Computed values

lithium niobium oxide LiNbO3 (R3c), LiNbO3 structure, strained along the (11-20) normal, in-plane lattice vectors fixed
functional: DFT-r2SCAN
d(Li–O) of the most stretched bond at tensile strain ε = 0%: 2.049 Å
d(Li–O) of the most stretched bond at tensile strain ε = 1.2%: 2.085 Å
d(Li–O) of the most stretched bond at tensile strain ε = 3%: 2.148 Å
d(Li–O) of the most stretched bond at tensile strain ε = 6%: 2.283 Å
d(Li–O) of the most stretched bond at tensile strain ε = 7.5%: 2.439 Å
d(Li–O) of the most stretched bond at tensile strain ε = 8.1%: 2.521 Å